As3PTe6 (Pm, no. 6) / HSE06+D3(BJ) (remark: doubtful: the cell and its end members may not have kept one structure) / ΔE_mix vs. R-3m As2Te3 and R-3m P2Te3 0.596 meV atom⁻¹